DFT results

r²SCAN+rVV10 with HSE06 band edges predicts that a native magnesium interstitial (Mg$_{\mathrm{i}}$) in Mg$_{2}$TeS (space group P3m1) (optimal growth conditions for forming the defect) (remark: further charges may be stable) has a formation energy with Fermi level at valence band top (charge +2) of -1.68 eV.